At the GLLB-SC level, Sn4S2SeTe [Pm] (-0.5% biaxial strain in the (100) plane) shows a directional harmonic mean hole mass ⟨1/m$_h$*⟩⁻¹ of 0.387 m_e.